| Compound | Space group | System | observed | Theory | Result |
|---|---|---|---|---|---|
| bcc Fe | - | - | ordered moment = 2.2 μB (for Fe, polarized neutron diffraction) | DFT-r2SCAN | D(E) averaged from about 0.2 eV below to about 0.2 eV above E_F 0.698 states/eV per atom; average Fermi velocity 4.583 10⁵ m/s; spin polarization near the Fermi level -65.02 %; largest on-site spin moment 2.759 Bohr magnetons |
| orthorhombic PtSi | #62 | (1 0 0)-oriented surface, thickness t = 8.5 Å | - | DFT-PBE | D(E) averaged from about 0.2 eV below to about 0.2 eV above E_F 0.354 states/eV per atom |